Computed values

Task: estimate the HSE06+D3(BJ)-ATM result for neutral V_Ru in ZrRuO4 in Cmmm (24-atom supercell) (remark: doubtful: the moment doesn't fit the electron count, so bands are partly filled on this k-mesh).
Answer: computed energy gap between occupied and unoccupied states 0.000 eV, total spin magnetic moment of the cell 1 μ_B and highest spin moment of any atom 1.516 μ_B